formula  symmetry  case  theory  lithium vacancy migration energy for three-dimensional diffusion [eV]
trilithium nitride (Li$_{3}$N)  No. 221  ion: Li, by: vacancy, directions: 3  r2SCAN+rVV10 (on a learned potential's structures, which DFT didn't relax again where its forces were small, with any size correction from that potential's own relaxations)  0.48